Calculated properties

Compound  Space group  Case  Functional  Remark  Result
Hf₂Ru  P4/mmm  -  r2SCAN+rVV10  -  density of states within about 0.2 eV of the Fermi level 0.655 states/eV per atom
W3MoC4  Imm2  (100) surface, 7.2 Å film  r2SCAN+SOC  doubtful  density of states within about 0.2 eV of the Fermi level 0.348 states/eV per atom
Fe₂Pd₈Sb(001) surface  C2/m  d_slab = 11.8 Å  PBEsol  -  density of states within about 0.2 eV of the Fermi level 0.713 states/eV per atom; spin polarisation near the Fermi level -45.17 %; largest spin moment on one atom 3.362 μB
Ni₃GeSe₄  I4̄2m  -  HSE06  -  density of states within about 0.2 eV of the Fermi level 0.522 states/eV per atom
Sc₂Pd₂Ag(100) surface  P4/mbm  d_slab = 3.7 Å  SOGGA  doubtful  density of states within about 0.2 eV of the Fermi level 0.832 states/eV per atom
Zr₈Sn  I4/mmm  -  HSE06  -  density of states within about 0.2 eV of the Fermi level 0.814 states/eV per atom
La₂PdCuO₆  -  (112̄0) thin film, thickness t ≈ 8 Å  MGGAC  -  density of states within about 0.2 eV of the Fermi level 0.179 states/eV per atom; spin polarisation near the Fermi level 14.08 %; largest spin moment on one atom 0.403 μB
Y₃PtPd₂In₃(101̄0) surface  P6̄2m  d_slab = 6.6 Å  PBEsol  doubtful  density of states within about 0.2 eV of the Fermi level 0.862 states/eV per atom
CaBSi  P6̄m2  -  r2SCAN  -  density of states within about 0.2 eV of the Fermi level 0.310 states/eV per atom; mean Fermi velocity 6.318 10⁵ m/s
Ti5ZnSb2  I4/mcm  (100) surface, 10.4 Å film  r2SCAN  -  density of states within about 0.2 eV of the Fermi level 1.037 states/eV per atom
Pt₃SSe₃Te₂(010) surface  Cm  d_slab = 5.8 Å  r2SCAN  -  density of states within about 0.2 eV of the Fermi level 0.347 states/eV per atom
IrCu  C2/m  (100) surface, 17.1 Å film  LDA  -  density of states within about 0.2 eV of the Fermi level 1.204 states/eV per atom
PtPd4Cu4  I4/mmm  (110) surface, 11.4 Å film  PBEsol  -  density of states within about 0.2 eV of the Fermi level 0.874 states/eV per atom
W3GaAl3Ge2  C2  (001) surface, 13.3 Å film  HSE06  -  density of states within about 0.2 eV of the Fermi level 0.297 states/eV per atom
Ti2W3  R-3m  -  r2SCAN  -  density of states within about 0.2 eV of the Fermi level 1.075 states/eV per atom
Ti₂GaC  R3̄m  -  PBEsol  -  density of states within about 0.2 eV of the Fermi level 0.346 states/eV per atom; mean Fermi velocity 4.262 10⁵ m/s
Sc₄CNO₂(100) surface  I4/mmm  d_slab = 9.0 Å  HSE06  -  density of states within about 0.2 eV of the Fermi level 0.141 states/eV per atom
V4Al5  I4/mmm  (001) surface, 5.3 Å film  HSE06  -  density of states within about 0.2 eV of the Fermi level 0.717 states/eV per atom
Sc₅SbTe₄  I4/m  -  vdW-DF-cx  -  density of states within about 0.2 eV of the Fermi level 0.694 states/eV per atom
MnFe₂(001) surface  Fmmm  d_slab = 6.0 Å  WC  -  density of states within about 0.2 eV of the Fermi level 1.367 states/eV per atom; spin polarisation near the Fermi level 15.13 %; largest spin moment on one atom 2.094 μB
YSc₂S₃(112̄0) surface  P3̄m1  d_slab = 3.7 Å  r2SCAN  -  density of states within about 0.2 eV of the Fermi level 1.014 states/eV per atom
VCo₃(0001) surface  R3̄m  d_slab = 19.9 Å  r2SCAN  doubtful  density of states within about 0.2 eV of the Fermi level 0.680 states/eV per atom; spin polarisation near the Fermi level -73.07 %; largest spin moment on one atom 1.762 μB
CaZn2GaAl  -  (100) film, about 10 Å thick ({100} on the underlying tetragonal axes), with In for the outermost Al  r2SCAN  doubtful  density of states within about 0.2 eV of the Fermi level 0.361 states/eV per atom
TiRhPtZn(100) surface  I4̄m2  d_slab = 6.0 Å  AM05  -  density of states within about 0.2 eV of the Fermi level 0.867 states/eV per atom